* Hf2NbSi2Ge (Cmmm): DFT (PBEsol) bulk modulus 141 GPa
* SrVSb2 (R-3m): revTPSS density of states within about 0.2 eV of the Fermi level 0.944 states/eV per atom, mean Fermi velocity 2.295 10⁵ m/s, spin polarisation near the Fermi level 69.00 %, largest spin moment on one atom 1.717 μB
* cubic FeSi (Pm-3m), under biaxial strain of +0.5% in the (111) plane: r²SCAN+rVV10 (remark: doubtful: the k-mesh, or the interpolation on it, may be too coarse) density of states within about 0.2 eV of the Fermi level 0.279 states/eV per atom, mean Fermi velocity 1.521 10⁵ m/s
* rhombohedral In5SbAlN7 (R3m): PET-OMAD-S (machine-learned potential) volume 12.3 Å³/atom
* Sn4Se3Te, atomically thin sheet, both in-plane lattice constants changed by +0.75%: hybrid DFT (HSE06) mean distance to the nearest neighbour 2.732 Å, height between the outermost atoms 2.950 Å, shortest distance from Te to its first shell of neighbours 2.903 Å, longest distance from Te to its first shell of neighbours 3.447 Å
* trigonal BSe (P-3m1): SCAN+rVV10 median energy of the optical transitions 6.479 eV
* trigonal AlB2P2Sb (P3m1): PET-OMAD-S (machine-learned potential) formation energy -0.01 eV/atom
* CIN (R3m): HSE06+D3 electron effective mass 0.89 m_e
* orthorhombic YZnGa (Imm2), [001] axis strained uniaxially by -3%: vdW-DF theoretical band gap 0.00 eV
* monoclinic Au3Ag7 (C2/m): hybrid DFT (HSE06) density of states within about 0.2 eV of the Fermi level 0.227 states/eV per atom
* Zr2PdAuGa2 (P-3m1), P-3m1 order with 38% unlike pairs: DFT (PBEsol) volume 17.5 Å³/atom
* rhombohedral ScBi2Te4 (R-3m): r²SCAN+rVV10 theoretical band gap 0.00 eV
* Re3Pd5 (P2/m), on the lattice of Mn3Pd5: DFT (PBEsol) mean distance to the nearest neighbour 2.662 Å, mean distance from the Re site to its 12 nearest neighbours 2.710 Å
* L12 TaCo3 (Pm-3m), sheared by +0.75% between the [001] and [110] axes: MS0 theoretical band gap 0.00 eV
* monoclinic MnF3 (C2/c), UUDD spin arrangement: r²SCAN-L magnetic moment 0.00 μB/atom
* CH7In3O (P-1): r²SCAN+D3(BJ) theoretical band gap 2.13 eV